First-principles data

Q: What does DFT-r2SCAN give for Cu₂PuO₂(PO₄)₂ (space group C2/m)?
A: The Cu spin moment magnitude (with SOC) is 0.70 μB and the Pu spin moment magnitude (with SOC) is 1.54 μB.

Q: What does r²SCAN+rVV10 give for Rb2LiRhCl6 (space group P-3m1)?
A: The d_NN(Rh–Cl) is 2.36 Å, the d_NN(Li–Cl) is 2.49 Å and the d_NN(Rb–Cl) is 3.45 Å.

Task: estimate the r²SCAN shifted to the HSE06 gap result for CaNb(BO3)2 (space group R-3).
Answer: computed absorption onset relative to the band gap 0.11 eV, photon energy at which the direct absorption coefficient reaches 10 μm⁻¹ 2.22 eV, direct absorption coefficient at 589 nm 0.00 per μm and ideal solar cell efficiency for a 0.5 μm thick absorber with direct absorption only 9.3 %

Task: estimate the DFT-r2SCAN result for SrPd2Si2 (space group P4/nmm).
Answer: interband part of Im ε(ω) at a photon energy of 0.5 eV 45, interband part of Im ε(ω) at a photon energy of 0.75 eV 56, interband part of Im ε(ω) at a photon energy of 1 eV 37, interband part of Im ε(ω) at a photon energy of 1.25 eV 26, interband part of Im ε(ω) at a photon energy of 1.5 eV 20 and interband part of Im ε(ω) at a photon energy of 2 eV 9.2

Task: estimate the DFT-HSE06 result for CsCaI₂Cl (space group P4/mmm).
Answer: computed energy gap 5.0 eV

Q: What does r²SCAN+U+rVV10 give for Cs₃VBr₇ (space group P4/mbm)?
A: The d_NN(V–Br) is 2.47 Å and the d_NN(Cs–Br) is 3.58 Å.

Q: What does DFT-r2SCAN give for BaTaSbO₆ (space group P3̄1c)?
A: The K/G is 2.35, the longitudinal wave speed c_L is 4.86 km s⁻¹, the shear wave velocity is 2.53 km s⁻¹, the Debye sound velocity v_D is 2.83 km s⁻¹, the Debye temperature θ_D is 336 K and the κ_L,min is 0.88 W m⁻¹ K⁻¹.

Task: estimate the r²SCAN+U result for TlBe₂NpCl₈ (space group R3̄).
Answer: ΔH_f -1.8 eV atom⁻¹

Q: What does r²SCAN+U+rVV10 give for FeWO4Cl (space group P4/nmm)?
A: The d_NN(W–O) is 1.77 Å, the d_NN(Fe–O) is 1.96 Å and the d_NN(Fe–Cl) is 2.27 Å.

Q: What does DFT-r2SCAN give for Gd (space group Cmme)?
A: The DOS(E_F) is 0.69 per eV per atom.

Q: What does DFT-r2SCAN give for LiCuPdF₆ (space group P4₂nm)?
A: The ΔH_f is -2.0 eV atom⁻¹.

Q: What does DFT-r2SCAN give for Ca₃Pt₅Ga₆ (space group Pmmn)?
A: The computed E_g^SOC is 0.00 eV.

Q: What does DFT-r2SCAN give for AgGa₂S₄ (space group P4̄2m)?
A: The logarithmic volume derivative of the magnetic moment is 6.45 and the inverse volume compressibility is 45.4 GPa.

Task: estimate the DFT-r2SCAN result for Mg₃RhCu (space group Cmcm).
Answer: DOS(E_F) 0.37 per eV per atom

Q: What does r²SCAN+rVV10 give for AgPS₄ (space group P1̄)?
A: The electron density-of-states effective mass is 1.3 m_0, the 300 K effective density of conduction-band states N_C is 3.6e+19 cm^-3, the CB1–CB2 separation is 0.31 eV, the hole effective mass m_p* is 1.7 m_0, the hole density-of-states effective mass is 1.7 m_0 and the effective density of states for holes at room temperature is 5.5e+19 cm^-3.

Task: estimate the DFT-r2SCAN result for Ta₃Ru₂Pt (space group Cmmm).
Answer: Ta 5d PDOS per atom integrated over occupied states 3.9, occupied Ta 5d band center relative to the Fermi level -2.90 eV, Ru 4d PDOS per atom integrated over occupied states 7.3, occupied Ru 4d band center relative to the Fermi level -2.92 eV, Pt 5d PDOS per atom integrated over occupied states 8.8 and occupied Pt 5d band center relative to the Fermi level -4.27 eV